Simulation summary

* CaPrO(BO₃) (space group #62): r²SCAN hole mass (along c) 1.0 m_e, hole mass (along a) 2.1 m_e, hole mass (along b) 5.3 m_e
* Al₄VO₇ (space group #63): r2SCAN+U hole mass (along c) 3.4 m_e
* Ba₃CrN₄ (space group #61): r²SCAN hole mass (along b) 7.3 m_e, hole mass (along c) 12 m_e, hole mass (along a) 21 m_e
* C13H9CoNO5 (space group C2/c): r2SCAN+rVV10 hole mass (along c) 2.8 m_e
* C3H8MnN2O6 (space group Pna21): r2SCAN+U+rVV10 hole mass (along b) 49 m_e
* Rb2ThO3 (space group C2/m): r²SCAN hole mass (at 11° from the normal to the bc plane) 3.4 m_e, hole mass (along b) 3.4 m_e, hole mass (at 11° from c) 5.7 m_e
* CaNi2(P2O7)2 (space group P1): r2SCAN+U hole mass (at 15° from [1−11]) 6.7 m_e, hole mass (at 18° from [011]) 14 m_e, hole mass (at 4° from [11−1]) 28 m_e
* Bi₂ZnO₄ (space group #12): r²SCAN hole mass (along b) 0.89 m_e, hole mass (at 2° from [10−1]) 0.96 m_e, hole mass (at 25° from [101]) 1.9 m_e
* α-MgH₂: r²SCAN hole mass (in the ab plane) 0.99 m_e, hole mass (along c) 6.6 m_e
* BiP₅O₁₄ (space group #62): r²SCAN hole mass (along a) 6.9 m_e, hole mass (along b) 15 m_e, hole mass (along c) 22 m_e
* C₇H₉ClN₄O₂ (space group #2): r2SCAN+rVV10 hole mass (along a) 6.0 m_e, hole mass (at 2° from the normal to the ac plane) 18 m_e, hole mass (at 8° from the normal to the ab plane) 41 m_e
* CaBiO₃ (space group #146): r²SCAN hole mass (in the ab plane) 10 m_e, hole mass (along c) 3.9 m_e
* Pr₂(C₂O₄)₃·6H₂O (space group #2): r2SCAN+rVV10 hole mass (along a) 1.5 m_e
* KBiW₂O₈ (space group #15): r²SCAN hole mass (along b) 0.75 m_e, hole mass (at 3° from c) 0.97 m_e, hole mass (at 3° from the normal to the bc plane) 4.8 m_e
* NaGaNb(PO₄)₃ (space group #161): r²SCAN hole mass (in the ab plane) 1.7 m_e, hole mass (along c) 5.9 m_e
* magnesite (MgCO3) (space group R-3c): r²SCAN hole mass (in the ab plane) 2.3 m_e
* Mn4SiO4(TeO3)Br2 (space group P21/m): r2SCAN+U+rVV10 hole mass (at 4° from a) 5.6 m_e, hole mass (along b) 9.1 m_e, hole mass (at 4° from the normal to the ab plane) 35 m_e
* K₂CdNpSe₄ (space group #10): r2SCAN+rVV10 hole mass (along b) 0.42 m_e, hole mass (at 4° from the normal to the bc plane) 5.5 m_e, hole mass (at 4° from c) 13 m_e
* orthorhombic LaInO₃ (space group #62): r²SCAN hole mass (along a) 0.73 m_e, hole mass (along c) 1.5 m_e, hole mass (along b) 6.0 m_e
* Na₃Mn₂CrS₆ (space group #12): r²SCAN hole mass (at 10° from a) 1.2 m_e, hole mass (along b) 1.7 m_e, hole mass (at 10° from the normal to the ab plane) 3.9 m_e
* PbSeCl (space group #12): r2SCAN+rVV10 hole mass (normal to the bc plane) 0.39 m_e, hole mass (along c) 0.99 m_e, hole mass (along b) 1.1 m_e
* TlAuThTe3 (space group Cmcm): r2SCAN+rVV10 hole mass (along a) 0.37 m_e, hole mass (along c) 1.3 m_e, hole mass (along b) 5.4 m_e
* Ba₃UVS₆ (space group #167): r2SCAN+rVV10 hole mass (in the ab plane) 22 m_e, hole mass (along c) 23 m_e
* BaSnSeS (space group #186): r2SCAN+rVV10 hole mass (in the ab plane) 0.23 m_e, hole mass (along c) 0.21 m_e
* Cu₂GaAlTe₄ (space group #82): r2SCAN+rVV10 hole mass (in the ab plane) 0.50 m_e, hole mass (along c) 0.48 m_e
* LiNiScF₆ (space group #102): r2SCAN+U hole mass (in the ab plane) 23 m_e
* V₄O₅F₇ (space group #1): r2SCAN+U hole mass (at 4° from c) 6.7 m_e, hole mass (at 5° from [1−10]) 34 m_e
* Ca₂EuI₆ (space group #12): r2SCAN+rVV10 hole mass (along b) 8.8 m_e
* Ag₅GaCl₈ (space group #82): r2SCAN+rVV10 hole mass (in the ab plane) 3.6 m_e, hole mass (along c) 1.2 m_e
* CoSiO3 (space group Pbca): r2SCAN+U hole mass (along a) 14 m_e, hole mass (along c) 36 m_e
* Na₂MnGeF₆ (space group #146): r2SCAN+U hole mass (in the ab plane) 1.5 m_e, hole mass (along c) 1.5 m_e
* Sr2PaP3 (space group C2/m): r2SCAN+rVV10 hole mass (at 7° from a) 1.9 m_e, hole mass (along b) 2.6 m_e, hole mass (at 7° from the normal to the ab plane) 3.1 m_e